First-principles data

formula, space group, method, remark, result
WHfO4, Cmmm, r2SCAN+rVV10, the magnetic order is undecided, largest atomic moment 0.93 μB; magnetisation 0.32 T; lead of parallel spins over the best other order -3 meV per magnetic atom
AlFe4Tc, P-1, r2SCAN, -, largest atomic moment 2.74 μB; magnetisation 1.54 T; size of the spin polarisation at Fermi level 13 %; lead of parallel spins over the best other order 10 meV per magnetic atom